Simulation summary

bismuth aluminum iron oxide (Bi₂AlFeO₆) (space group R3) by MACE-MPA-0 (machine-learned potential) (remark: not the ground state) → volume 12.4 Å³/atom
magnesium palladium oxide (Mg₂Pd₃O₈) (space group P6₃mc), on the lattice of Mg2Ni3O8 by PBEsol → lowest optical phonon at the zone centre (negative if imaginary) 83.72 cm⁻¹
CdCuSSe (space group R3m) by PBEsol → calculated band gap 0.00 eV
Na₄H₃F (space group Pm3̄m), +1% uniaxial strain along [110], other dimensions held by PBEsol → mean electron effective mass 0.46 m_e